DFT results

[DFT-PBE] monoclinic Rb₂MoO₄, +3% uniaxial strain parallel to [100]: hole eff. mass (directional harmonic avg.) = 4.345 m₀, ΔE vs. the undeformed cell = 1.563 meV/atom, uniaxial stress σ (positive in tension) = 0.786 GPa
[DFT-r2SCAN] monoclinic ZrO2 (P21/c), -1.5% uniaxial strain along [010] (remark: doubtful): hole eff. mass (directional harmonic avg.) = 2.483 m₀
[DFT-PBEsol] Zr₃Si₃N₈ (#174), same cell size and shape as Ge₃Si₃N₈: hole eff. mass (directional harmonic avg.) = 0.685 m₀
[WC] ordered CdSe₀.₂₅Te₀.₇₅ (#25), under biaxial strain of -3% in the (100) plane: hole eff. mass (directional harmonic avg.) = 0.141 m₀
[vdW-DF] MgZn₅O₆ (#156) (remark: doubtful: the differences between the cells may be largely numerical noise or rounding): hole eff. mass (directional harmonic avg.) = 0.714 m₀
[AM05] theta-Al₂O₃, strained +4.5% in shear between [010] and [100]: hole eff. mass (directional harmonic avg.) = 3.863 m₀, ΔE vs. the undeformed cell = 6.882 meV/atom, tangential stress = 5.162 GPa
[DFT-PBEsol] Ca₂SrP₂O₈ (#166), +3.6% uniaxial strain parallel to [0001] (remark: doubtful): hole eff. mass (directional harmonic avg.) = 1.657 m₀
[WC] hexagonal Na₂CO₃, under biaxial strain of +1.5% in the (0001) plane: hole eff. mass (directional harmonic avg.) = 2.181 m₀
[PBE+D3(BJ)] ordered MoS₁.₅Se₀.₂₅Te₀.₂₅ (#6), at 4 gigapascals (remark: doubtful: the gap is so narrow that the bands may be inverted): hole eff. mass (directional harmonic avg.) = 0.704 m₀
[DFT-PBEsol] InAlO₃ (#161): hole eff. mass (directional harmonic avg.) = 2.707 m₀
[TASK] MgTiO3 (Pm-3m) (remark: doubtful): hole eff. mass (directional harmonic avg.) = 1.206 m₀
[DFT-PBEsol] Ag₂S (#224): hole eff. mass (directional harmonic avg.) = 0.540 m₀ [observed: Ag2S (α, monoclinic, P21/c): hole mass 7.8 m_e (density-of-states)]
[DFT (LDA)] ordered Ba₀.₅Sr₀.₅TiO₃ (#123), under biaxial strain of +0.75% in the (001) plane (remark: doubtful): hole eff. mass (directional harmonic avg.) = 1.108 m₀
[LDA (VWN)] LiCdF₃ (#221) (remark: doubtful): hole eff. mass (directional harmonic avg.) = 1.005 m₀
[DFT-r2SCAN] Cd4Hg2SSe5 (P3m1) (remark: doubtful: the gap is so narrow that the bands may be inverted): hole eff. mass (directional harmonic avg.) = 0.133 m₀
[DFT-PBE] ordered BaZr₀.₅Ti₀.₅O₃ (#225), at 10 gigapascals (remark: doubtful): hole eff. mass (directional harmonic avg.) = 1.204 m₀